Calculated properties

monoclinic hafnium oxide (No. 14), substitutional arsenic on the oxygen site, at the O site with 4 Hf neighbors (average distance 2.20 Å), spin moment 0 μB in the +5 charge state and 1 μB in the +4 charge state, with the +5 charge state in a metastable structure
functional: DD-r2SCAN
remark: it has rearranged away from the named sites; one charge is never the lowest (negative U); an unsure charge correction; the host also self-traps holes; such barriers missed their lab check, and real ones can be far lower
classical barrier to hole trapping by the defect in charge state +4, from configuration-coordinate curves: 0.03 eV
Marcus barrier for hole capture in charge state +4: 0.02 eV